First-principles data

- N adatom on clean Ir(111), coverage 0.98 per nm²: r2SCAN+rVV10 deformation energy of the surface 0.30 eV, interaction energy of the deformed adsorbate and surface -5.37 eV, nonlocal dispersion term of the adsorption energy -0.13 eV, zero-point energy change on adsorption 0.09 eV, highest harmonic wavenumber of the adsorbate 551 cm-1
- C2H6 adsorbed on bare cubic TaN(100), distorted, coverage 0.65 per nm², intact: r2SCAN+rVV10 (remark: the thin slab distorts; the surface is metastable, as it has a lower form) deformation energy of the surface 0.01 eV, deformation energy of the adsorbate 0.01 eV, interaction energy of the deformed adsorbate and surface -0.38 eV, nonlocal dispersion term of the adsorption energy -0.23 eV
- phenol adsorbed on β-Si3N4(0001) with 6.0 NH2 and 6.0 NH per nm², coverage 0.67 per nm², intact: r2SCAN+rVV10 deformation energy of the surface 0.19 eV, deformation energy of the adsorbate 0.07 eV, interaction energy of the deformed adsorbate and surface -1.04 eV, nonlocal dispersion term of the adsorption energy -0.31 eV
- PhSH adsorbed on amorphous SiO2 with 2.1 OSiMe3 and 2.1 OH per nm², coverage 0.69 per nm², intact: r2SCAN+rVV10 (remark: one small patch, and a learned potential made the glass) deformation energy of the surface 0.11 eV, deformation energy of the adsorbate 0.01 eV, interaction energy of the deformed adsorbate and surface -0.74 eV, nonlocal dispersion term of the adsorption energy -0.36 eV
- COS adsorbed on amorphous HfO2 with 6.7 OH per nm², coverage 0.84 per nm², intact: r2SCAN+rVV10 (remark: one small patch, and a learned potential made the glass) deformation energy of the surface 0.01 eV, deformation energy of the adsorbate 0.00 eV, interaction energy of the deformed adsorbate and surface -0.54 eV, nonlocal dispersion term of the adsorption energy -0.29 eV, zero-point energy change on adsorption 0.01 eV, highest harmonic wavenumber of the adsorbate 2096 cm-1
- (3-dimethylaminopropyl)dimethylindium adsorbed on hydroxylated β-Ga2O3(010), with 5.8 terminal OH and 5.8 bridging OH per nm², coverage 0.73 per nm², intact: r2SCAN+rVV10 (remark: partly dissociated, with a bond stretched by over 18%; a bond of the surface opens) deformation energy of the surface 2.54 eV, deformation energy of the adsorbate 2.97 eV, interaction energy of the deformed adsorbate and surface -7.15 eV, nonlocal dispersion term of the adsorption energy -0.63 eV
- HfCl4 adsorption on fluorinated rutile-phase SnO2(110) (4.7 F_t and 4.7 F_br per nm²), coverage 0.78 per nm², intact: r2SCAN+rVV10 (remark: partly dissociated, with a bond stretched by over 18%; a bond of the surface opens) deformation energy of the surface 2.88 eV, deformation energy of the adsorbate 2.17 eV, interaction energy of the deformed adsorbate and surface -6.48 eV, nonlocal dispersion term of the adsorption energy -0.49 eV, zero-point energy change on adsorption 0.03 eV, highest harmonic wavenumber of the adsorbate 380 cm-1
- NF3 on a hydroxylated hexagonal La2O3(0001) slab with 10.0 surface OH per nm², coverage 0.83 per nm², intact: r2SCAN+rVV10 (remark: one of several forms of this termination; the surface is metastable, as it has a lower form; at best metastable, as a reacted form is lower in r2SCAN+rVV10) deformation energy of the surface 0.01 eV, deformation energy of the adsorbate 0.00 eV, interaction energy of the deformed adsorbate and surface -0.35 eV, nonlocal dispersion term of the adsorption energy -0.21 eV, zero-point energy change on adsorption 0.02 eV, highest harmonic wavenumber of the adsorbate 1033 cm-1
- AlMe2Cl adsorbed on bare rutile TiO2(110), coverage 0.87 per nm², intact: r2SCAN+rVV10 deformation energy of the surface 0.85 eV, deformation energy of the adsorbate 0.96 eV, interaction energy of the deformed adsorbate and surface -3.91 eV, nonlocal dispersion term of the adsorption energy -0.40 eV
- SiCl4 adsorbed on TiN(111), with a full layer of F in the places of the next N, coverage 1.08 per nm², intact: r2SCAN+rVV10 (remark: an idealized termination) deformation energy of the surface 0.00 eV, deformation energy of the adsorbate 0.00 eV, interaction energy of the deformed adsorbate and surface -0.39 eV, nonlocal dispersion term of the adsorption energy -0.32 eV, zero-point energy change on adsorption 0.01 eV, highest harmonic wavenumber of the adsorbate 617 cm-1
- clean NiAl(110) with adsorbed AlCl3, coverage 1.08 per nm², intact: r2SCAN+rVV10 deformation energy of the surface 0.16 eV, deformation energy of the adsorbate 1.48 eV, interaction energy of the deformed adsorbate and surface -3.46 eV, nonlocal dispersion term of the adsorption energy -0.40 eV, zero-point energy change on adsorption 0.01 eV, highest harmonic wavenumber of the adsorbate 517 cm-1
- OH adsorbed on Si(100)-(2×1), with one OH and one H on each dimer, and every OH on the same side of the row, coverage 0.85 per nm², intact: r2SCAN+rVV10 (remark: at best metastable, as a reacted form is lower in r2SCAN+rVV10; a bond of the surface opens) deformation energy of the surface 2.47 eV, deformation energy of the adsorbate 0.00 eV, interaction energy of the deformed adsorbate and surface -5.22 eV, nonlocal dispersion term of the adsorption energy -0.09 eV, zero-point energy change on adsorption 0.15 eV, highest harmonic wavenumber of the adsorbate 3675 cm-1
- atomic nitrogen on the ruthenium (0001) surface with all fcc hollow sites occupied by hydrogen, coverage 0.99 per nm²: r2SCAN+rVV10 (remark: at best metastable, as a reacted form is lower in r2SCAN+rVV10; a bond of the surface opens) deformation energy of the surface 1.10 eV, interaction energy of the deformed adsorbate and surface -5.16 eV, nonlocal dispersion term of the adsorption energy -0.11 eV, zero-point energy change on adsorption 0.09 eV, highest harmonic wavenumber of the adsorbate 579 cm-1
- W(CO)6 on AlN(0001), top Al atoms three-quarters NH2-terminated and one-quarter NH3-terminated, coverage 1.00 per nm², intact: r2SCAN+rVV10 (remark: the slab has an unscreened polarization field) deformation energy of the surface 0.01 eV, deformation energy of the adsorbate 0.01 eV, interaction energy of the deformed adsorbate and surface -0.50 eV, nonlocal dispersion term of the adsorption energy -0.35 eV
- TaCl5 adsorbed on OH-terminated amorphous Al2O3 (7.2 OH nm⁻²), coverage 0.90 per nm², intact: r2SCAN+rVV10 (remark: one small patch, and a learned potential made the glass; the surface is metastable, as it has a lower form; a bond of the surface opens) deformation energy of the surface 4.50 eV, deformation energy of the adsorbate 1.82 eV, interaction energy of the deformed adsorbate and surface -8.45 eV, nonlocal dispersion term of the adsorption energy -0.54 eV, zero-point energy change on adsorption 0.02 eV, highest harmonic wavenumber of the adsorbate 388 cm-1
- EtOH adsorbed on amorphous InGaZnO4 with 6.9 OH per nm², coverage 0.86 per nm², intact: r2SCAN+rVV10 (remark: one small patch, and a learned potential made the glass; the surface is metastable, as it has a lower form) deformation energy of the surface 0.42 eV, deformation energy of the adsorbate 0.05 eV, interaction energy of the deformed adsorbate and surface -1.63 eV, nonlocal dispersion term of the adsorption energy -0.37 eV
- H2O adsorbed at the fluorinated (-111) face of monoclinic ZrO2, 18.0 F per square nanometre, coverage 0.75 per nm², intact: r2SCAN+rVV10 (remark: the surface is metastable, as it has a lower form; a bond of the surface opens) deformation energy of the surface 0.46 eV, deformation energy of the adsorbate 0.03 eV, interaction energy of the deformed adsorbate and surface -1.60 eV, nonlocal dispersion term of the adsorption energy -0.14 eV, zero-point energy change on adsorption 0.12 eV, highest harmonic wavenumber of the adsorbate 3792 cm-1
- (2,4-dimethylpentadienyl)(ethylcyclopentadienyl)ruthenium adsorbed on Si0.5Ge0.5(100)-(2×1), with one H on each dimer atom, coverage 0.82 per nm², intact: r2SCAN+rVV10 (remark: one random arrangement of the alloy) deformation energy of the surface 0.01 eV, deformation energy of the adsorbate 0.02 eV, interaction energy of the deformed adsorbate and surface -0.62 eV, nonlocal dispersion term of the adsorption energy -0.50 eV
- SiH2(NMe2)2 adsorbed on bare Ge(100), with buckled dimers (p(2×2)), coverage 0.78 per nm², intact: r2SCAN+rVV10 deformation energy of the surface 0.50 eV, deformation energy of the adsorbate 0.72 eV, interaction energy of the deformed adsorbate and surface -2.84 eV, nonlocal dispersion term of the adsorption energy -0.63 eV
- Ta(NtBu)(NEt2)3 adsorbed on bare Co(0001), coverage 0.68 per nm², intact: r2SCAN+rVV10 (remark: partly dissociated, with a bond stretched by over 18%) deformation energy of the surface 0.76 eV, deformation energy of the adsorbate 4.11 eV, interaction energy of the deformed adsorbate and surface -6.88 eV, nonlocal dispersion term of the adsorption energy -1.76 eV
- TiI4 on clean Cu(111), coverage 1.14 per nm², intact: r2SCAN+rVV10 deformation energy of the surface 0.21 eV, deformation energy of the adsorbate 3.14 eV, interaction energy of the deformed adsorbate and surface -6.40 eV, nonlocal dispersion term of the adsorption energy -1.06 eV, zero-point energy change on adsorption -0.01 eV, highest harmonic wavenumber of the adsorbate 276 cm-1
- SiMe3(OH) adsorbed on bare W(110), coverage 0.88 per nm², intact: r2SCAN+rVV10 deformation energy of the surface 0.11 eV, deformation energy of the adsorbate 0.12 eV, interaction energy of the deformed adsorbate and surface -1.47 eV, nonlocal dispersion term of the adsorption energy -0.45 eV
- AlCl3 on clean Rh(111), coverage 1.01 per nm², intact: r2SCAN+rVV10 (remark: at best metastable, as a reacted form is lower in r2SCAN+rVV10) deformation energy of the surface 0.13 eV, deformation energy of the adsorbate 1.41 eV, interaction energy of the deformed adsorbate and surface -4.05 eV, nonlocal dispersion term of the adsorption energy -0.54 eV, zero-point energy change on adsorption 0.01 eV, highest harmonic wavenumber of the adsorbate 519 cm-1
- CH4 on O-precovered Mo(110) (half monolayer, threefold hollows, 2×1 periodicity), coverage 0.89 per nm², intact: r2SCAN+rVV10 deformation energy of the surface 0.00 eV, deformation energy of the adsorbate 0.00 eV, interaction energy of the deformed adsorbate and surface -0.21 eV, nonlocal dispersion term of the adsorption energy -0.14 eV, zero-point energy change on adsorption 0.02 eV, highest harmonic wavenumber of the adsorbate 3136 cm-1
- CO adsorbed on hydroxylated wurtzite ZnO(10-10), with 3.0 terminal OH, 3.0 bridging OH and 3.0 H2O per nm², coverage 0.75 per nm², intact: r2SCAN+rVV10 (remark: at best metastable, as a reacted form is lower in r2SCAN+rVV10) deformation energy of the surface 0.01 eV, deformation energy of the adsorbate 0.00 eV, interaction energy of the deformed adsorbate and surface -0.24 eV, nonlocal dispersion term of the adsorption energy -0.12 eV, zero-point energy change on adsorption 0.02 eV, highest harmonic wavenumber of the adsorbate 2191 cm-1
- EtOH adsorbed on bare Ti(0001), coverage 0.84 per nm², intact: r2SCAN+rVV10 (remark: the slab's magnetism is unchecked; the slab's magnetism is probably much exaggerated; at best metastable, as a reacted form is lower in r2SCAN+rVV10) deformation energy of the surface 0.17 eV, deformation energy of the adsorbate 0.07 eV, interaction energy of the deformed adsorbate and surface -1.16 eV, nonlocal dispersion term of the adsorption energy -0.26 eV
- NMe3 adsorbed on bare monoclinic WO3(001), coverage 0.92 per nm², intact: r2SCAN+rVV10 deformation energy of the surface 0.40 eV, deformation energy of the adsorbate 0.13 eV, interaction energy of the deformed adsorbate and surface -1.69 eV, nonlocal dispersion term of the adsorption energy -0.46 eV
- 1,3-dimethylimidazol-2-ylidene adsorbed on bare Cu2O(111), coverage 0.81 per nm², intact: r2SCAN+rVV10 (remark: at best metastable, as a reacted form is lower in r2SCAN+rVV10) deformation energy of the surface 0.69 eV, deformation energy of the adsorbate 0.12 eV, interaction energy of the deformed adsorbate and surface -3.51 eV, nonlocal dispersion term of the adsorption energy -0.43 eV
- SiCl4 on the fully Si–OH terminated 4H-SiC(0001) surface, coverage 1.02 per nm², intact: r2SCAN+rVV10 (remark: an idealized termination) deformation energy of the surface 0.00 eV, deformation energy of the adsorbate 0.00 eV, interaction energy of the deformed adsorbate and surface -0.38 eV, nonlocal dispersion term of the adsorption energy -0.28 eV, zero-point energy change on adsorption 0.01 eV, highest harmonic wavenumber of the adsorbate 615 cm-1